Computed values

formula; system; method; remark; O K-edge absorption cross section at the 1st of 2 peaks [Mb]; O K-edge XAS peak cross-section (peak 2 of 2) [Mb]
amorphous InGaZnO4 (a-InGaZnO4); O atom (neighbours Ga at 1.85 Å (which has 4 O), Ga at 1.96 Å (5 O), In at 2.16 Å (5 O)), quenched structure 1, no defects, broadening of 1 eV, energy axis shifted so the ZnO peak matches experiment; r²SCAN with a full core hole; "not checked against measurements; a learned potential made the glass"; 1.27; 0.44
amorphous InGaZnO_x (In/Ga/Zn molar ratio 10/1/1); "O atom (of a hydroxyl; neighbours In at 2.11 Å (which has 6 O), In at 2.13 Å (6 O); H at 0.973 Å; 0.97 Å from the defect) at interstitial H (charge +1; as a hydroxyl; nearest metals In at 2.6 Å, In at 2.6 Å, Ga at 2.7 Å, In at 3.1 Å and Zn at 3.2 Å), convolved with a 1 eV broadening function, energies calibrated on the observed peak of ZnO"; LAK with a full core hole on r²SCAN geometries; "not checked against measurements; a learned potential made the glass"; 1.46; 0.38